Calculated properties

| compound | symmetry | system | method | remark | result |
|---|---|---|---|---|---|
| the reaction MoCp2Cl2* + H* → MoCpCl2* + CpH* on Mo(110) precovered with 11.4 H per nm² | - | 1.75 nm² cell | harmonic transition-state theory on optB88-vdW//rev-vdW-DF2 | the same calculation in rev-vdW-DF2 missed its lab check on clean surfaces' barriers; an adsorbed state may be short-lived; only an estimate, as no saddle converged; may be too fast, as any rise to the separated fragments isn't counted | lg(kf/s⁻¹) at 200 °C, site-normalised, unit coverages 4.1; lg(kf/s⁻¹) at 300 °C, site-normalised, unit coverages 5.9; lg(kf/s⁻¹) at 400 °C, site-normalised, unit coverages 7.2 |
| bare m-HfO₂(001) surface | - | surface O atom (bonded to 2 Hf, and to Mo of the adsorbate; 0.3 Å below the adsorbate-free surface's top heavy atom) beside intact adsorbed MoF6, coverage 0.95 per nm² | r2SCAN ΔSCF on r2SCAN+rVV10 geometries | its lab check passed, but had no case like this; the surface is metastable, as it has a lower form; partly dissociated, with a bond stretched by over 18%; at best metastable, as a reacted form is lower; a bond of the surface opens | initial-state contribution to the O 1s core-level shift relative to the substrate peak 1.46 eV |
| carbon (C) | No. 227 | substitutional silver atom, charge +2, spin 1/2, about C3v symmetry, nucleus: Ag with 12 C at 1.89 to 2.56 Å, part of the defect, 1.89 Å from the atom with the most spin | HSE06 | transition-metal guests' couplings missed their lab check; the orbital term is left out, and may be large | ¹⁰⁷Ag dipolar hyperfine coupling T (A∥ = a_iso + 2T) -37.3 MHz |
| rutile germanium dioxide | - | diffusion of interstitial molybdenum, path: the lowest for long-range travel along one line, charge +2 | GGA-PBEsol | a rival form or path lies close; not checked against measurements | migration volume (positive if pressure raises the barrier) -3.9 Å³ |